Simulation summary

## NiSi₂(111)/TiN(111) coincidence interface with Si and N terminations respectively, Cl on a Si site, A = 0.88 nm² per solute, coincidence lattice of 7:12 surface meshes, azimuthal rotation 10.9°, TiN strained by -2.8% and -2.8%
DFT (r2SCAN) results
remark: not checked against measurements; an idealized interface, with no sites tried inside the TiN; the fracture surfaces are metastable; a lower, rearranged form isn't counted; the conductor would break within itself first
surface segregation energy of a substitutional solute from bulk NiSi₂ onto the NiSi₂ fracture surface (< 0 when bound): -5.07 eV